Relaxed structures from a DFT study of Hf on In's site next to interstitial F in In2O3 (Ia-3); on the In site with 6 O at a mean 2.19 Å

They can include metastable forms, forms that only their symmetry keeps from distorting, and reference structures, such as a clean host or a free molecule. Many lattices were held, and may come from another functional. Learned potentials proposed many of the starting structures, and made any amorphous part.

A supercell with the defect (1 F, 1 Hf, 63 In and 96 O atoms, charge +1, net moment 1 μB), relaxed in HSE06:
161
Lattice="0 -10.157 -10.157 0 -10.157 10.157 -10.157 0 10.157" pbc="T T T"
In -2.189 -10.12 -7.623
In -0.002 -7.608 -7.277
O -0.301 -11.177 -6.722
O -1.428 -8.809 -6.029
In -2.704 -12.474 -4.942
O -3.659 -8.813 -4.104
O -1.449 -13.919 -4.049
O -1.386 -11.157 -3.77
O -4.171 -11.562 -3.691
O -0.976 -6.511 -3.744
In -0.006 -12.699 -2.879
In -2.202 -5.082 -2.561
In -2.208 -15.267 -2.517
In -2.899 -10.156 -2.54
In -5.103 -12.713 -2.168
In -0.01 -7.621 -2.188
O -1.338 -9.218 -1.451
O -3.743 -14.271 -1.416
O -6.428 -11.126 -1.421
O -0.967 -3.671 -1.369
O -0.976 -13.813 -1.334
O -4.111 -8.736 -1.341
O -1.418 -16.592 -0.967
O -3.663 -11.505 -0.968
O -1.435 -6.446 -0.995
In -0.006 -15.232 -0.002
In -2.542 -13.042 0.005
In -7.597 -12.353 -0.027
In -5.084 -10.153 0.004
In 0 -10.167 0.004
In -2.549 -7.967 -0.001
In -5.074 -5.09 0.007
In -2.543 -2.906 -0.034
O -3.651 -16.591 0.971
O -1.423 -11.499 0.973
O -6.516 -8.825 0.976
O -3.642 -6.412 0.98
O -1.395 -1.413 1.015
O -0.965 -18.915 1.339
O -4.119 -13.819 1.342
O -6.069 -11.579 1.342
O -0.974 -8.732 1.328
O -1.265 -4.15 1.335
O -1.352 -14.267 1.423
O -8.846 -11.226 1.424
O -3.74 -9.188 1.418
O -6.421 -6.054 1.421
O -4.059 -3.659 1.364
In -0.008 -12.698 2.198
In -5.074 -7.617 2.193
In -2.889 -15.234 2.54
In -7.285 -10.166 2.539
In -2.199 -10.155 2.538
In -2.872 -5.044 2.566
In -5.086 -12.699 2.881
In -0.007 -7.617 2.875
In -5.082 -2.557 2.895
F -1.541 -2.87 3.467
O -1.349 -16.212 3.65
O -8.805 -9.162 3.647
O -4.117 -16.655 3.733
O -6.442 -14.262 3.661
O -9.187 -13.781 3.67
O -0.978 -11.569 3.732
O -3.743 -11.131 3.651
O -6.043 -8.742 3.733
O -4.105 -6.514 3.737
O -1.346 -6.028 3.65
O -6.468 -4.115 3.654
O -3.611 -0.993 3.714
O -3.673 -13.894 4.107
O -6.512 -11.499 4.105
O -1.421 -8.802 4.097
O -8.738 -6.422 4.106
O -3.808 -3.78 4.172
In -5.069 -20.295 5.073
In -2.554 -17.419 5.076
In -5.092 -15.232 5.078
In -0.003 -15.238 5.074
In -7.624 -13.019 5.084
In -2.543 -12.355 5.07
In -5.075 -10.162 5.078
In -0.005 -10.154 5.07
In -7.59 -7.953 5.06
In -2.549 -7.277 5.08
In -5.138 -5.131 5.083
In -0.026 -5.067 5.074
In -7.62 -2.888 5.077
In -10.139 -10.029 5.206
O -6.512 -16.575 6.044
O -1.431 -13.898 6.034
O -8.746 -11.477 6.079
O -3.652 -8.829 6.051
O -6.514 -6.439 6.066
O -6.066 -13.811 6.424
O -4.11 -11.591 6.422
O -0.975 -6.51 6.415
O -6.068 -3.668 6.439
O -6.425 -19.338 6.497
O -3.749 -16.205 6.496
O -8.827 -14.253 6.465
O -1.341 -11.131 6.494
O -6.414 -9.198 6.501
O -9.135 -8.682 6.453
O -3.749 -6.072 6.514
O -8.822 -4.115 6.502
In -5.088 -17.772 7.275
In -0.002 -12.7 7.255
In -5.074 -7.636 7.286
In -7.281 -15.234 7.614
In -7.934 -10.16 7.645
In -2.883 -10.168 7.611
In -7.279 -5.085 7.617
In -10.156 -17.777 7.957
In -5.081 -12.705 7.962
O -8.818 -16.203 8.726
O -3.74 -14.279 8.733
O -1.346 -9.2 8.739
O -8.805 -6.072 8.725
O -6.055 -16.659 8.813
O -9.19 -11.585 8.817
O -6.413 -11.141 8.753
O -4.106 -8.752 8.822
O -6.05 -6.509 8.817
O -9.192 -1.429 8.816
O -8.739 -18.979 9.19
O -6.495 -13.9 9.195
O -3.644 -11.509 9.188
O -8.739 -8.824 9.195
O -6.513 -3.755 9.203
In -0.004 -10.163 10.141
In -2.543 -7.969 10.148
In -10.146 -5.135 10.098
In -7.619 -17.43 10.155
In -7.617 -12.364 10.168
In -5.07 -10.176 10.164
In -7.604 -7.298 10.155
In -5.071 -5.094 10.157
O -8.744 -13.896 11.127
O -6.488 -8.829 11.13
O -8.751 -3.73 11.129
O -9.193 -16.662 11.491
O -6.032 -11.594 11.513
O -9.17 -6.505 11.494
O -8.805 -11.134 11.583
O -3.733 -9.198 11.584
O -6.412 -6.064 11.576
Hf -10.14 -2.646 12.272
In -5.073 -7.625 12.352
In -7.979 -15.237 12.688
In -7.269 -10.163 12.699
In -7.934 -5.125 12.705
O -8.809 -9.18 13.811
O -9.206 -13.81 13.895
O -6.044 -8.739 13.891
O -6.458 -11.501 14.271
O -8.752 -6.41 14.266
In -7.625 -7.961 15.237
O -8.731 -11.501 16.197
O -9.19 -8.74 16.577
In -7.964 -10.157 17.764
